{"compound": "monoclinic lanthanum yttrium tantalum oxide (LaYTa2O8)", "space_group": "P2, No. 3", "method": "PBEsol", "remark": "doubtful: it includes the strain energy of another functional's geometry", "energy of mixing from YTaO4 and LaTaO4 in the P2/c structure [meV/atom]": 13.93}